[DFT (r2SCAN)] an O vacancy near the interface of amorphous SiO2 on amorphous InGaZnO4, 1.3 Å into the amorphous InGaZnO4 from interface 1, at a site bonded to 1 Ga + 2 In (remark: one site in one model; shallow levels aren't counted; a lower structure may be missing): stable charge q between the valence and conduction band edges of a-InGaZnO4 = 2 e